First-principles data

monoclinic Cu5 Mn2 O18 P4 [C2, #5] by r2SCAN+U -> calculated bandgap energy 0.43 eV
monoclinic Er1 Ho2 O6 Rb3 [C2/m, #12] by HSE06 (remark: 4f levels left out) -> calculated bandgap energy 5.11 eV
monoclinic Au1 Cu2 F8 [C2/m, #12] by HSE06 -> calculated bandgap energy 0.58 eV
monoclinic Mn1 O4 P1 [C2/c, #15] by r2SCAN+U -> calculated bandgap energy 1.84 eV
hexagonal F3 K3 Mo2 O6 [P6₃/mmc, #194] by HSE06 -> calculated bandgap energy 5.35 eV
tetragonal Ir2 Ta1 Ti5 [P-4m2, #115] by r²SCAN -> calculated bandgap energy 0.00 eV
orthorhombic F1 Hg2 Rb1 [Cmcm, #63] by r2SCAN+rVV10 -> calculated bandgap energy 0.45 eV
Cr2VTe6 [C2/m] by HSE06 -> calculated bandgap energy 0.00 eV
orthorhombic F1 O1 V1 [Pnma, #62] by HSE06 -> calculated bandgap energy 3.14 eV
cubic Ga1 Ge1 V6 [Pm-3, #200] by r²SCAN -> calculated bandgap energy 0.00 eV
monoclinic K2 Sc2 Se6 Zr1 [C2/m, #12] by HSE06 -> calculated bandgap energy 1.86 eV
trigonal F4 Na1 Sc1 [P3₁, #144] by HSE06 -> calculated bandgap energy 8.83 eV